Simulation summary

Task: estimate the DFT-r2SCAN result for CoNiPt (I4mm).
Answer: EFG V_zz (Pt) 12.6 ×10²¹ V/m² and electric field gradient asymmetry η at the platinum nucleus 0.00